Calculated properties

At the PBEsol level, AgGaSe2O8 in C2/m (remark: doubtful) shows a static k value of 10.2.